Simulation summary

Formula  Symmetry  Case  Method  Result  observed
Ca2Cu2Ga  Immm  -  DFT (r2SCAN)  theoretical density 4.49 g/cm3; formation energy with respect to competing phases -7 meV/atom; atomisation energy per atom 3.26 eV per atom; electronic DOS g(EF) 0.42 per eV per atom  -
IrS2  P-1  -  DFT (r2SCAN)  theoretical density 7.44 g/cm3; atomisation energy per atom 4.77 eV per atom  IrS2 (Pnma): cohesive energy 4.77 eV per atom; IrS2 (orthorhombic, Pnma): density 8.43 g/cm³
Sr3SiO5  Pa-3, cubic  -  DFT-PBEsol  theoretical density 4.71 g/cm3; formation energy with respect to competing phases 35 meV/atom  -
Tl2VO4(AsO4)  Amm2  -  r2SCAN+rVV10  theoretical density 6.54 g/cm3; formation energy with respect to competing phases 16 meV/atom; atomisation energy per atom 4.46 eV per atom  -
Hf2TiTa5Au2  Pmma  -  DFT-PBEsol  theoretical density 15.74 g/cm3; formation energy with respect to competing phases 55 meV/atom; electronic DOS g(EF) 0.97 per eV per atom  -
Hf15RuO32  P1, triclinic  -  DFT (r2SCAN)  theoretical density 9.90 g/cm3; formation energy with respect to competing phases 29 meV/atom; atomisation energy per atom 7.62 eV per atom  -
Pt3Rh4Se13  P3, trigonal  -  r2SCAN+rVV10  theoretical density 8.38 g/cm3; atomisation energy per atom 4.27 eV per atom; electronic DOS g(EF) 0.329 per eV per atom  -
InZr2S3  P-6m2, hexagonal  -  DFT (r2SCAN)  theoretical density 5.26 g/cm3; atomisation energy per atom 5.23 eV per atom; electronic DOS g(EF) 0.628 per eV per atom  -
Co3Al2Ge4  P-3m1, trigonal  -  DFT (r2SCAN)  theoretical density 6.64 g/cm3; formation energy with respect to competing phases 148 meV/atom; atomisation energy per atom 4.21 eV per atom; electronic DOS g(EF) 0.49 per eV per atom  -
Ru2AlAs  P21  -  DFT (r2SCAN)  theoretical density 8.89 g/cm3; formation energy with respect to competing phases 102 meV/atom; atomisation energy per atom 5.19 eV per atom  -
Ni3Zn2Ge4  P-3m1, trigonal  -  DFT (r2SCAN)  theoretical density 7.43 g/cm3; formation energy with respect to competing phases 62 meV/atom; atomisation energy per atom 3.74 eV per atom; electronic DOS g(EF) 0.33 per eV per atom  -
Ra4Hg4As  P-3m1, trigonal  -  r2SCAN+D4  theoretical density 7.90 g/cm3; formation energy with respect to competing phases 103 meV/atom; electronic DOS g(EF) 0.95 per eV per atom  -
Mo2N  I4_1/amd, tetragonal  -  DFT (r2SCAN)  theoretical density 9.53 g/cm3; atomisation energy per atom 5.67 eV per atom; electronic DOS g(EF) 0.675 per eV per atom  density 9.3 g/cm³ (β, tetragonal)
Mg32Te31  Pm-3m  no spin  r2SCAN+rVV10  theoretical density 4.75 g/cm3; atomisation energy per atom 3.11 eV per atom; electronic DOS g(EF) 0.082 per eV per atom  -
Ta2InC  P6_3/mmc, hexagonal  -  DFT (r2SCAN)  theoretical density 12.67 g/cm3; formation energy with respect to competing phases 32 meV/atom; atomisation energy per atom 6.97 eV per atom; electronic DOS g(EF) 0.34 per eV per atom  -
Ho4Si3B8  P4/mbm, tetragonal  -  DFT (r2SCAN)  theoretical density 7.08 g/cm3; formation energy with respect to competing phases 104 meV/atom; electronic DOS g(EF) 0.25 per eV per atom  -
B20 CoSi  P213  -  DFT (r2SCAN)  theoretical density 6.86 g/cm3; formation energy with respect to competing phases -104 meV/atom; atomisation energy per atom 5.18 eV per atom; electronic DOS g(EF) 0.14 per eV per atom  density 6.6 g/cm³ (cubic)
Ba2Cu4AlSi  P-3m1  -  DFT (r2SCAN)  theoretical density 5.49 g/cm3; formation energy with respect to competing phases 14 meV/atom; atomisation energy per atom 3.74 eV per atom; electronic DOS g(EF) 0.36 per eV per atom  -
Ti9Ge2N8  P6_3/mmc, hexagonal  -  DFT (r2SCAN)  theoretical density 5.66 g/cm3; formation energy with respect to competing phases 30 meV/atom; atomisation energy per atom 6.32 eV per atom; electronic DOS g(EF) 0.40 per eV per atom  -
Sn2GeS3  Pnma, orthorhombic  -  r2SCAN+rVV10  theoretical density 4.80 g/cm3; formation energy with respect to competing phases 20 meV/atom  -
NiMnFeNbO6  R3, rhombohedral  -  r2SCAN+rVV10  theoretical density 5.62 g/cm3; formation energy with respect to competing phases 32 meV/atom; atomisation energy per atom 5.84 eV per atom  -
Pr5Sn2Te2  I4/mmm, tetragonal  -  DFT (r2SCAN)  theoretical density 6.64 g/cm3; formation energy with respect to competing phases 53 meV/atom; electronic DOS g(EF) 0.60 per eV per atom  -
Tl2Ca(CN2)2  P-3m1, trigonal  -  r2SCAN+rVV10  theoretical density 5.54 g/cm3; formation energy with respect to competing phases 61 meV/atom; atomisation energy per atom 5.03 eV per atom  -
ordered Sr2.5Ca0.5Ir2O9  P1, triclinic  -  DFT (r2SCAN)  theoretical density 6.30 g/cm3; formation energy with respect to competing phases 27 meV/atom; atomisation energy per atom 5.11 eV per atom  -
hexagonal TaSi2  -  -  r2SCAN+rVV10  theoretical density 9.16 g/cm3; formation energy with respect to competing phases -122 meV/atom; atomisation energy per atom 6.48 eV per atom; electronic DOS g(EF) 0.31 per eV per atom  density 9.2 g/cm³
perovskite BaZrS3  -  -  r2SCAN+rVV10  theoretical density 4.33 g/cm3; formation energy with respect to competing phases -33 meV/atom; atomisation energy per atom 5.63 eV per atom  -
LiMg7AlV6O15  P1  -  r2SCAN+U  theoretical density 4.37 g/cm3; formation energy with respect to competing phases 36 meV/atom  -
MgZrNi3ZnSb3  Cm, monoclinic  -  r2SCAN+rVV10  theoretical density 7.37 g/cm3; formation energy with respect to competing phases 39 meV/atom; atomisation energy per atom 4.13 eV per atom; electronic DOS g(EF) 0.31 per eV per atom  -
WPt2  Cmcm, orthorhombic  -  DFT (r2SCAN)  theoretical density 20.89 g/cm3; formation energy with respect to competing phases 5 meV/atom; atomisation energy per atom 6.79 eV per atom; electronic DOS g(EF) 0.38 per eV per atom  -
ThTcCoSi2  Cccm, orthorhombic  -  DFT (r2SCAN)  theoretical density 8.87 g/cm3; formation energy with respect to competing phases -10 meV/atom; atomisation energy per atom 5.98 eV per atom; electronic DOS g(EF) 0.59 per eV per atom  -
α-LiGaO2  R-3m, rhombohedral  -  r2SCAN+rVV10  theoretical density 5.18 g/cm3; atomisation energy per atom 4.82 eV per atom  LiGaO2 (orthorhombic, class 2mm, Pna21): density 4.19 g/cm³
RhAuSn3  R3m  -  DFT (r2SCAN)  theoretical density 9.87 g/cm3; formation energy with respect to competing phases 59 meV/atom; atomisation energy per atom 3.97 eV per atom; electronic DOS g(EF) 0.46 per eV per atom  -